DFT results

V₁₂Al₃C₈ (vanadium aluminum carbide) in P6₃/mcm, isolated O impurity by DFT (r2SCAN) → C-site substitutional solution enthalpy of O -3.54 eV, heat of solution of oxygen on the carbon sublattice at the solubility limit 1.52 eV, volume change per O atom substituting for C -0.1 Å³
TiTaC₂ (titanium tantalum carbide) in P4/mmm, isolated O impurity by DFT (r2SCAN) → C-site substitutional solution enthalpy of O -4.34 eV, heat of solution of oxygen on the carbon sublattice at the solubility limit 0.13 eV, volume change per O atom substituting for C 0.4 Å³
211 MAX phase Zr₂AlC, isolated O impurity by DFT (r2SCAN) → C-site substitutional solution enthalpy of O -5.42 eV, heat of solution of oxygen on the carbon sublattice at the solubility limit 0.37 eV, volume change per O atom substituting for C -5.1 Å³
hexagonal WC in P-6m2, dilute O solute by DFT (r2SCAN) → C-site substitutional solution enthalpy of O -2.51 eV, heat of solution of oxygen on the carbon sublattice at the solubility limit 0.64 eV, volume change per O atom substituting for C -0.1 Å³
Ti3MoC3 in Cmcm, dilute O solute by DFT (r2SCAN) → C-site substitutional solution enthalpy of O -4.87 eV, heat of solution of oxygen on the carbon sublattice at the solubility limit 0.41 eV, volume change per O atom substituting for C -0.7 Å³
Nb₅C₂ (niobium carbide) in C2/c, isolated O impurity by DFT (r2SCAN) → C-site substitutional solution enthalpy of O -4.81 eV, heat of solution of oxygen on the carbon sublattice at the solubility limit -0.37 eV, volume change per O atom substituting for C -1.7 Å³